Simulation summary

Q: What does DFT-r2SCAN give for NdAlH6 in R-3 (remark: 4f moments left out)?
A: The net magnetic moment is 0.00 μB per atom.

Q: What does r2SCAN+U give for Sr3YbNiO6 in C2/c?
A: The formation energy is -2.75 eV per atom.

Q: What does r2SCAN+rVV10 give for Sb2C6AsF9 in Pm?
A: The formation energy is -1.60 eV per atom.

Task: estimate the DFT-HSE06 result for Tl2Ag2HfSe4 in P42/mcm.
Answer: calculated band gap 1.96 eV

Task: estimate the DFT-r2SCAN result for VFeH in P4/nmm.
Answer: calculated band gap 0.00 eV

Task: estimate the r2SCAN+rVV10 result for Li4Ag2Al in Cmmm.
Answer: volume 17.5 Å³ per atom

Q: What does DFT-PBE give for V2AlC MAX phase in P63/mmc?
A: The volume is 12.0 Å³ per atom.

Task: estimate the r2SCAN+rVV10 result for Nd2HgO4 in C2/m.
Answer: shear modulus 45 GPa and Young's modulus 120 GPa

Q: What does r2SCAN+rVV10 give for RbS in Cmce?
A: The bulk modulus is 17 GPa.

Task: estimate the DFT-r2SCAN result for Ni(CN)2 in Fmm2.
Answer: density 2.26 g/cm³, energy above competing phases 299 meV/atom and cohesive energy 5.60 eV/atom
In experiments on Ni(CN)2 (tetragonal), the density is 2.393 g/cm³.

Q: What does DFT-r2SCAN give for SiN2H2 in I-42d?
A: The formation energy is -0.79 eV per atom.

Q: What does DFT-r2SCAN give for Ti2WAu in Fm-3m?
A: The volume is 16.1 Å³ per atom.

Q: What does r2SCAN+rVV10 give for Gd3SiSe2 in Immm?
A: The density is 7.31 g/cm³, the energy above competing phases is -6 meV/atom, the cohesive energy is 5.58 eV/atom and the states at Fermi level is 0.31 per eV per atom.

Task: estimate the DFT-r2SCAN result for Mg2RuZn in Fm-3m.
Answer: volume 15.5 Å³ per atom

Task: estimate the DFT-PBE result for La(CN2)I in P21/m (compare: mixture).
Answer: band gap in PBE 2.73 eV

Task: estimate the r2SCAN+rVV10 result for BiVI5Br in Cc.
Answer: density 5.33 g/cm³, energy above competing phases 31 meV/atom and cohesive energy 2.68 eV/atom